Computed values

Within r2SCAN+SOC, electron carriers in Li2Ta4O11 in R-3c is found to have an absolute Seebeck coefficient S(T = 300 K) at doping level N = 1e+18 cm⁻³ of -649 μV/K, an absolute Seebeck coefficient S(T = 300 K) at doping level N = 1e+19 cm⁻³ of -451 μV/K, an absolute Seebeck coefficient S(T = 300 K) at doping level N = 1e+20 cm⁻³ of -257 μV/K and an absolute Seebeck coefficient S(T = 300 K) at doping level N = 1e+21 cm⁻³ of -80 μV/K.

Within HSE06+SOC, holes in the valence band of α-BeI2 in Ibam is found to have an absolute Seebeck coefficient S(T = 300 K) at doping level N = 1e+18 cm⁻³ of 477 μV/K, an absolute Seebeck coefficient S(T = 300 K) at doping level N = 1e+19 cm⁻³ of 285 μV/K, an absolute Seebeck coefficient S(T = 300 K) at doping level N = 1e+20 cm⁻³ of 133 μV/K and an absolute Seebeck coefficient S(T = 300 K) at doping level N = 1e+21 cm⁻³ of 66 μV/K.

Holes in the valence band of Rb3Au7 in Cmmm was studied in r2SCAN+SOC (remark: The undoped crystal's own electrons and holes change the coefficient by 10 μV/K or more up to 10²¹ per cm³ at 300 K, up to 10²¹ at 600 K and up to 10²¹ at 900 K, and the second set's often at heavier doping and lower temperature too. Those values, of which some even have their sign reversed, hang on the overlap, and on giving electrons and holes the same relaxation time. r2SCAN can close a real gap. HSE06 gives these bands no gap), where its absolute Seebeck coefficient S(T = 300 K) at doping level N = 1e+18 cm⁻³ equals -2 μV/K, its absolute Seebeck coefficient S(T = 300 K) at doping level N = 1e+19 cm⁻³ equals -2 μV/K, its absolute Seebeck coefficient S(T = 300 K) at doping level N = 1e+20 cm⁻³ equals -2 μV/K and its absolute Seebeck coefficient S(T = 300 K) at doping level N = 1e+21 cm⁻³ equals -2 μV/K.

Holes in the valence band of Sr3Al3TaSi2O14 in P321 was studied in r2SCAN+SOC, where its absolute Seebeck coefficient S(T = 300 K) at doping level N = 1e+18 cm⁻³ equals 746 μV/K, its absolute Seebeck coefficient S(T = 300 K) at doping level N = 1e+19 cm⁻³ equals 548 μV/K, its absolute Seebeck coefficient S(T = 300 K) at doping level N = 1e+20 cm⁻³ equals 349 μV/K and its absolute Seebeck coefficient S(T = 300 K) at doping level N = 1e+21 cm⁻³ equals 147 μV/K.

Electron carriers in BaSrHfSnO6 in F-43m was studied in HSE06+SOC, where its absolute Seebeck coefficient S(T = 300 K) at doping level N = 1e+18 cm⁻³ equals -359 μV/K, its absolute Seebeck coefficient S(T = 300 K) at doping level N = 1e+19 cm⁻³ equals -174 μV/K and its absolute Seebeck coefficient S(T = 300 K) at doping level N = 1e+20 cm⁻³ equals -49 μV/K.

Electron carriers in ordered W0.5Mo0.5Se2 in P-3m1 was studied in HSE06+SOC, where its absolute Seebeck coefficient S(T = 300 K) at doping level N = 1e+18 cm⁻³ equals -583 μV/K, its absolute Seebeck coefficient S(T = 300 K) at doping level N = 1e+19 cm⁻³ equals -386 μV/K, its absolute Seebeck coefficient S(T = 300 K) at doping level N = 1e+20 cm⁻³ equals -200 μV/K and its absolute Seebeck coefficient S(T = 300 K) at doping level N = 1e+21 cm⁻³ equals -60 μV/K.

Electron carriers in ordered SnTe0.25S0.75 in Pm was studied in HSE06+SOC, where its absolute Seebeck coefficient S(T = 300 K) at doping level N = 1e+18 cm⁻³ equals -480 μV/K, its absolute Seebeck coefficient S(T = 300 K) at doping level N = 1e+19 cm⁻³ equals -287 μV/K, its absolute Seebeck coefficient S(T = 300 K) at doping level N = 1e+20 cm⁻³ equals -123 μV/K and its absolute Seebeck coefficient S(T = 300 K) at doping level N = 1e+21 cm⁻³ equals -44 μV/K.

Holes in wurtzite BeS in P63mc was studied in HSE06+SOC, where its absolute Seebeck coefficient S(T = 300 K) at doping level N = 1e+18 cm⁻³ equals 508 μV/K, its absolute Seebeck coefficient S(T = 300 K) at doping level N = 1e+20 cm⁻³ equals 156 μV/K and its absolute Seebeck coefficient S(T = 300 K) at doping level N = 1e+21 cm⁻³ equals 52 μV/K.

Holes in the valence band of K2Cd(SeO3)2 in R-3m was studied in HSE06+SOC (remark: The holes are so heavy that they may hop rather than move in bands, which the calculation assumes), where its absolute Seebeck coefficient S(T = 300 K) at doping level N = 1e+18 cm⁻³ equals 797 μV/K, its absolute Seebeck coefficient S(T = 300 K) at doping level N = 1e+19 cm⁻³ equals 599 μV/K, its absolute Seebeck coefficient S(T = 300 K) at doping level N = 1e+20 cm⁻³ equals 400 μV/K and its absolute Seebeck coefficient S(T = 300 K) at doping level N = 1e+21 cm⁻³ equals 198 μV/K.

Electron carriers in BaTi4O9 in Pmmn was studied in r2SCAN+SOC, where its absolute Seebeck coefficient S(T = 300 K) at doping level N = 1e+18 cm⁻³ equals -624 μV/K, its absolute Seebeck coefficient S(T = 300 K) at doping level N = 1e+19 cm⁻³ equals -426 μV/K, its absolute Seebeck coefficient S(T = 300 K) at doping level N = 1e+20 cm⁻³ equals -234 μV/K and its absolute Seebeck coefficient S(T = 300 K) at doping level N = 1e+21 cm⁻³ equals -77 μV/K.

Within HSE06+SOC, holes in the valence band of GeAs2 in Pbam is found to have an absolute Seebeck coefficient S(T = 300 K) at doping level N = 1e+18 cm⁻³ of 514 μV/K, an absolute Seebeck coefficient S(T = 300 K) at doping level N = 1e+19 cm⁻³ of 322 μV/K, an absolute Seebeck coefficient S(T = 300 K) at doping level N = 1e+20 cm⁻³ of 159 μV/K and an absolute Seebeck coefficient S(T = 300 K) at doping level N = 1e+21 cm⁻³ of 26 μV/K.

Electron carriers in Bi2ZnTiO6 in Cm was studied in HSE06+SOC, where its absolute Seebeck coefficient S(T = 300 K) at doping level N = 1e+18 cm⁻³ equals -404 μV/K, its absolute Seebeck coefficient S(T = 300 K) at doping level N = 1e+19 cm⁻³ equals -211 μV/K and its absolute Seebeck coefficient S(T = 300 K) at doping level N = 1e+20 cm⁻³ equals -65 μV/K.